Calculated properties

DFT-r2SCAN predicts that Sb substituting for Ge in Zr4Co7Ge6 in Im-3m (1 in 12) has a density of electronic states g(E) within roughly 0.4 eV on either side of the Fermi level of 0.571 states/eV per atom.
DFT-r2SCAN gives Cd-site Pb in stannite-type Cu2CdSnTe4 (1 in every 4 substituted) a unit cell dimension a of 6.305 angstrom, a lattice constant c of 12.42 angstrom, a mean dopant–neighbour distance over the 4 closest atoms of 3.083 angstrom and a volumetric strain based on volume per atom of 1.992 %.
optPBE-vdW gives N-site O in tantalum(III) nitride in #109 (1 in every 18 substituted) (remark: doubtful: it includes the strain energy of another functional's geometry) a substitution energy of -0.24 eV.
DFT-HSE06 gives the neutral Sr vacancy in Sr2IrCu3Ga4 in #115 (30-atom supercell, elemental reference states) (remark: doubtful: it includes the strain energy of another functional's geometry) a formation enthalpy of 3.22 eV.